First-principles data

r2SCAN+D3(BJ) predicts that Ta$_{5}$S$_{8}$ (C2/m, no. 12) (+2.4% biaxial strain in the (100) plane) has an a-axis length of 25.12 Å, a cell length b of 3.330 Å, a lattice constant c of 5.882 Å, a mass per unit volume of 8.031 g/cm^3, a nearest-neighbor distance averaged over all atoms of 2.464 Å and a minimum first-shell coordination distance d$_{min}$ of S of 2.436 Å.